* pristine Au(111) surface, etch step HCl(g) → Cl (on 3 Au) + H (on 1 Au) (HCl breaking its H-Cl bond), cell area 1.16 nm²: transition-state theory on rev-vdW-DF2//r2SCAN+rVV10 (remark: not checked against measurements) log10 of the rate per empty site in s⁻¹ for gas-phase reactant at 1 Torr crossing the barrier at 25 °C -3.6, log10 of the rate per empty site in s⁻¹ for gas-phase reactant at 1 Torr crossing the barrier at 250 °C -0.6, log10 of the rate per empty site in s⁻¹ for gas-phase reactant at 1 Torr crossing the barrier at 600 °C 1.1, log10 k (k in s⁻¹) at 25 °C, starting from the adsorbed state 2.3, log10 k (k in s⁻¹) at 250 °C, starting from the adsorbed state 6.4
* α-AlF3(01-12) with an added AlF3 monomer, ligand transfer F* + TiCl4 → Cl* + TiFCl3, which hands Cl to the added Al atom (originally bonded to 5 F; already with 1 Cl in place of as many F), cell area 1.92 nm²: transition-state theory on RPBE//r2SCAN+rVV10 (remark: r2SCAN+rVV10 missed its lab check on barriers; a higher saddle may lie on the way; a lower path may exist; the barrier may be largely the molecule's release from another site; this method's largest rise lies between other states) log10 of the rate per empty site in s⁻¹ for gas-phase reactant at 1 Torr crossing the barrier at 250 °C -5.8, log10 of the rate per empty site in s⁻¹ for gas-phase reactant at 1 Torr crossing the barrier at 350 °C -4.4
* clean (110) face of InSb, reaction AsH3(g) → AsH2* + H* (dissociative adsorption; AsH2 goes to the In atom and H to the Sb atom) at two bonded surface atoms (bare In and bare Sb), surface supercell of 1.80 nm²: transition-state theory on HSE06-D3(BJ)//r2SCAN+rVV10 (remark: r2SCAN+rVV10 missed its lab check on barriers) base-10 logarithm of the per-site rate (s⁻¹, per free site) of barrier crossing from the gas at 1 Torr and 300 °C -2.2, base-10 logarithm of the per-site rate (s⁻¹, per free site) of barrier crossing from the gas at 1 Torr and 400 °C -1.4, base-10 logarithm of the per-site rate (s⁻¹, per free site) of barrier crossing from the gas at 1 Torr and 500 °C -0.8, log10 k (s⁻¹) for barrier crossing from the adsorbed state, 300 °C 1.5, log10 k (s⁻¹) for barrier crossing from the adsorbed state, 400 °C 3.1, log10 k (s⁻¹) for barrier crossing from the adsorbed state, 500 °C 4.3
* otherwise clean AlN(10-10), reaction SiH4(g) + NH2* → NH(SiH3)* + H2(g) (exchange with a surface group; the two bonds swap partners) at a surface Al atom, a neighbouring N bears H, 1.23 nm² cell: transition-state theory on r2SCAN+rVV10 (remark: not checked against measurements; other bonds change too) base-10 logarithm of the per-site rate (s⁻¹, per free site) of barrier crossing from the gas at 1 Torr and 1100 °C -1.6, base-10 logarithm of the per-site rate (s⁻¹, per free site) of barrier crossing from the gas at 1 Torr and 1350 °C -1.0, base-10 logarithm of the per-site rate (s⁻¹, per free site) of barrier crossing from the gas at 1 Torr and 1600 °C -0.6, log10 k (s⁻¹) for barrier crossing from the adsorbed state, 1100 °C 7.6, log10 k (s⁻¹) for barrier crossing from the adsorbed state, 1350 °C 8.4, log10 k (s⁻¹) for barrier crossing from the adsorbed state, 1600 °C 9.1
* Si(111), with one OH on each top Si atom, reaction O-H* + AlMe3 → O-AlMe2* + CH4 (first ligand exchange), simulation cell of area 1.15 nm²: transition-state theory on HSE06-D3(BJ)//r2SCAN+rVV10 with a CCSD(T) cluster correction (remark: r2SCAN+rVV10 missed its lab check on barriers) log10 reaction rate (s⁻¹ per free site, from the gas, 1 Torr, 300 °C) 4.0, log10 reaction rate (s⁻¹ per free site, from the gas, 1 Torr, 400 °C) 3.3, log10 k for the surface reaction of the adsorbed reactant (k in s⁻¹, 100 °C) 5.7, log10 k for the surface reaction of the adsorbed reactant (k in s⁻¹, 200 °C) 7.2, log10 k for the surface reaction of the adsorbed reactant (k in s⁻¹, 300 °C) 8.2, log10 k for the surface reaction of the adsorbed reactant (k in s⁻¹, 400 °C) 8.9
* bare GaP(110), etch step *Ga + *PH2 + HCl(g) → *Ga-Cl + PH3(g) (HCl turning PH2 into PH3; once the site has reacted with 2 HCl), 1.25 nm² cell: transition-state theory on rev-vdW-DF2//r2SCAN+rVV10 (remark: not checked against measurements; a lower path may exist; the products lie above the transition state; the saddle may be that of another motion) log10 of the rate per empty site in s⁻¹ for gas-phase reactant at 1 Torr crossing the barrier at 25 °C -2.6, log10 of the rate per empty site in s⁻¹ for gas-phase reactant at 1 Torr crossing the barrier at 250 °C -0.3, log10 of the rate per empty site in s⁻¹ for gas-phase reactant at 1 Torr crossing the barrier at 600 °C 1.2, log10 k (k in s⁻¹) at 25 °C, starting from the adsorbed state 2.3, log10 k (k in s⁻¹) at 250 °C, starting from the adsorbed state 6.9, log10 k (k in s⁻¹) at 600 °C, starting from the adsorbed state 9.4
* bare anatase TiO2(001), etch step CH2F2(g) → CH2 (on 2 O) + 2 F (each on 1 Ti), with the surface's Ti-O and Ti-O parted (CH2F2 breaking its C-F bond), 1.28 nm² cell: transition-state theory on HSE06-D3(BJ)//r2SCAN+rVV10 (remark: not checked against measurements; the surface is metastable, as it has a lower form) log10 of the rate per empty site in s⁻¹ for gas-phase reactant at 1 Torr crossing the barrier at 25 °C -1.6, log10 of the rate per empty site in s⁻¹ for gas-phase reactant at 1 Torr crossing the barrier at 250 °C -0.6, log10 of the rate per empty site in s⁻¹ for gas-phase reactant at 1 Torr crossing the barrier at 600 °C 0.2, log10 k (k in s⁻¹) at 25 °C, starting from the adsorbed state 1.7, log10 k (k in s⁻¹) at 250 °C, starting from the adsorbed state 6.3, log10 k (k in s⁻¹) at 600 °C, starting from the adsorbed state 8.8
* hydroxylated α-Al2O3(0001), with 15.3 bridging OH per nm², reaction O-SiH2(NHtBu)* + H2O → O-SiH2(OH)* + tBuNH2 (co-reactant's ligand exchange; following O-H* + SiH2(NHtBu)2 → O-SiH2(NHtBu)* + tBuNH2; the grafted Si is bonded to one O of the surface), 1.37 nm² cell: transition-state theory on RPBE//r2SCAN+rVV10 (remark: r2SCAN+rVV10 missed its lab check on barriers) log10 reaction rate (s⁻¹ per free site, from the gas, 1 Torr, 100 °C) -11.8, log10 reaction rate (s⁻¹ per free site, from the gas, 1 Torr, 200 °C) -9.0, log10 reaction rate (s⁻¹ per free site, from the gas, 1 Torr, 300 °C) -7.1, log10 reaction rate (s⁻¹ per free site, from the gas, 1 Torr, 400 °C) -5.8, log10 k for the surface reaction of the adsorbed reactant (k in s⁻¹, 100 °C) -4.3, log10 k for the surface reaction of the adsorbed reactant (k in s⁻¹, 200 °C) -0.9
* amorphous HfF4, ligand transfer F* + SnCl4 → Cl* + SnFCl3, which hands Cl to a top Hf atom (originally bonded to 6 F), cell area 1.39 nm²: transition-state theory on RPBE//r2SCAN+rVV10 (remark: r2SCAN+rVV10 missed its lab check on barriers; a higher saddle may lie on the way; a lower path may exist; one site of one small amorphous model; the products lie above the transition state) log10 of the rate per empty site in s⁻¹ for gas-phase reactant at 1 Torr crossing the barrier at 150 °C -10.0, log10 of the rate per empty site in s⁻¹ for gas-phase reactant at 1 Torr crossing the barrier at 250 °C -8.1, log10 of the rate per empty site in s⁻¹ for gas-phase reactant at 1 Torr crossing the barrier at 350 °C -6.8
* 2×1-reconstructed diamond(001) surface, otherwise fully H-terminated, reaction H2O(g) → OH* + H* (dissociative adsorption) at the two atoms of one dimer (bare C and bare C), surface supercell of 1.01 nm²: transition-state theory on ωB97M-V//r2SCAN+rVV10 with a CCSD(T) cluster correction (remark: r2SCAN+rVV10 missed its lab check on barriers) base-10 logarithm of the per-site rate (s⁻¹, per free site) of barrier crossing from the gas at 1 Torr and 700 °C -2.6, base-10 logarithm of the per-site rate (s⁻¹, per free site) of barrier crossing from the gas at 1 Torr and 900 °C -1.7, base-10 logarithm of the per-site rate (s⁻¹, per free site) of barrier crossing from the gas at 1 Torr and 1100 °C -1.0
* α-cristobalite SiO2(101) slab with 4.9 single Si–OH groups per square nanometer of surface, reaction O-Si(SiCl3)Cl2* + glycol → O-Si(SiCl3)Cl(OCH2CH2OH)* + HCl (co-reactant's ligand exchange; following O-H* + Si2Cl6 → O-Si(SiCl3)Cl2* + HCl; the grafted Si is bonded to one O of the surface; SiCl3 = trichlorosilyl), simulation cell of area 1.63 nm²: transition-state theory on HSE06-D3(BJ)//r2SCAN+rVV10 with a CCSD(T) cluster correction (remark: r2SCAN+rVV10 missed its lab check on barriers; a higher saddle may lie on the way) log10 reaction rate (s⁻¹ per free site, from the gas, 1 Torr, 100 °C) 1.9, log10 reaction rate (s⁻¹ per free site, from the gas, 1 Torr, 200 °C) 1.1, log10 reaction rate (s⁻¹ per free site, from the gas, 1 Torr, 300 °C) 0.7, log10 reaction rate (s⁻¹ per free site, from the gas, 1 Torr, 400 °C) 0.3, log10 k for the surface reaction of the adsorbed reactant (k in s⁻¹, 100 °C) 3.6, log10 k for the surface reaction of the adsorbed reactant (k in s⁻¹, 200 °C) 5.5
* clean (010)-oriented β-Ga2O3 surface, etch step CHF3(g) → CF2 (near the surface, with no covalent bond to it) + F (on 2 Ga) + H (on 1 O) (CHF3 breaking its C-F bond), in-plane cell area of 1.37 nm²: transition-state theory on RPBE//r2SCAN+rVV10 (remark: not checked against measurements; other bonds change too; the surface is metastable, as it has a lower form) log10 reaction rate (s⁻¹ per free site, from gas, 1 Torr, 25 °C) -11.1, log10 reaction rate (s⁻¹ per free site, from gas, 1 Torr, 250 °C) -5.6, log10 reaction rate (s⁻¹ per free site, from gas, 1 Torr, 600 °C) -2.4
* Ge(110) surface with all other surface sites capped by H, reaction GeH3SiH3(g) → GeH3* + SiH3* (dissociative adsorption) at two bonded surface atoms (bare Ge and bare Ge), surface supercell of 1.36 nm²: transition-state theory on HSE06-D3(BJ)//r2SCAN+rVV10 with a ωB97M-V cluster correction (remark: r2SCAN+rVV10 missed its lab check on barriers; a lower path may exist) base-10 logarithm of the per-site rate (s⁻¹, per free site) of barrier crossing from the gas at 1 Torr and 300 °C -0.6, base-10 logarithm of the per-site rate (s⁻¹, per free site) of barrier crossing from the gas at 1 Torr and 400 °C -0.3, base-10 logarithm of the per-site rate (s⁻¹, per free site) of barrier crossing from the gas at 1 Torr and 500 °C -0.1, log10 k (s⁻¹) for barrier crossing from the adsorbed state, 300 °C 6.1, log10 k (s⁻¹) for barrier crossing from the adsorbed state, 400 °C 6.9, log10 k (s⁻¹) for barrier crossing from the adsorbed state, 500 °C 7.6
* pristine Ag(111) surface, etch step CH3F(g) → CH3 (on 2 Ag) + F (on 3 Ag) (CH3F breaking its C-F bond), cell area 1.15 nm²: transition-state theory on RPBE//r2SCAN+rVV10 (remark: not checked against measurements) log10 of the rate per empty site in s⁻¹ for gas-phase reactant at 1 Torr crossing the barrier at 25 °C -25.0, log10 of the rate per empty site in s⁻¹ for gas-phase reactant at 1 Torr crossing the barrier at 250 °C -12.3, log10 of the rate per empty site in s⁻¹ for gas-phase reactant at 1 Torr crossing the barrier at 600 °C -5.3
* Ge(001)-(2×1) with all other surface sites capped by H, reaction SiHCl3(g) → SiHCl2* + Cl* (dissociative adsorption; SiHCl2 goes to the Ge atom and Cl to the Sn atom) at neighbouring atoms of two dimers in one row (bare Ge and bare Sn), surface supercell of 2.56 nm²: transition-state theory on r2SCAN+rVV10 (remark: this method missed its lab check on barriers) base-10 logarithm of the per-site rate (s⁻¹, per free site) of barrier crossing from the gas at 1 Torr and 300 °C 0.8, base-10 logarithm of the per-site rate (s⁻¹, per free site) of barrier crossing from the gas at 1 Torr and 400 °C 0.9, base-10 logarithm of the per-site rate (s⁻¹, per free site) of barrier crossing from the gas at 1 Torr and 500 °C 0.9, log10 k (s⁻¹) for barrier crossing from the adsorbed state, 300 °C 8.2, log10 k (s⁻¹) for barrier crossing from the adsorbed state, 400 °C 8.7, log10 k (s⁻¹) for barrier crossing from the adsorbed state, 500 °C 9.1
* TiN(111) terminated by a full NH layer at the next N lattice sites, reaction N-H* + SiH2Cl2 → N-SiH2Cl* + HCl (first ligand exchange), surface supercell of 0.93 nm²: transition-state theory on r2SCAN+rVV10 (remark: this method missed its lab check on barriers) base-10 logarithm of the per-site rate (s⁻¹, per free site) of barrier crossing from the gas at 1 Torr and 100 °C -1.8, base-10 logarithm of the per-site rate (s⁻¹, per free site) of barrier crossing from the gas at 1 Torr and 200 °C -1.2, base-10 logarithm of the per-site rate (s⁻¹, per free site) of barrier crossing from the gas at 1 Torr and 300 °C -0.8, base-10 logarithm of the per-site rate (s⁻¹, per free site) of barrier crossing from the gas at 1 Torr and 400 °C -0.5, log10 k (s⁻¹) for barrier crossing from the adsorbed state, 100 °C 4.9, log10 k (s⁻¹) for barrier crossing from the adsorbed state, 200 °C 6.3